Task: estimate the r2SCAN meta-GGA result for Ga on As's site next to Se on As's site in zinc-blende GaAs [F-43m] (charge -1, atom: Se with 4 Ga at 2.51 to 2.65 Å, part of the defect).
Answer: Bader charge of Se (ground state) -0.74 e

Q: What does r2SCAN meta-GGA give for Li on Zn's site next to interstitial H in zinc-blende ZnSe [F-43m] (charge 0)?
A: The Bader charge of Se (mean over 3 atoms 2.5 Å from the defect's centre) is -0.93 e, the Bader charge of Se (one atom 2.7 Å from the defect's centre) is -0.33 e, the Bader charge of Zn (mean over 2 atoms 4.0 Å from the defect's centre) is 0.80 e, the Bader charge of Zn (mean over 6 atoms 4.1 Å from the defect's centre) is 0.79 e and the Bader charge of Se (mean over 3 atoms 4.7 Å from the defect's centre) is -0.81 e.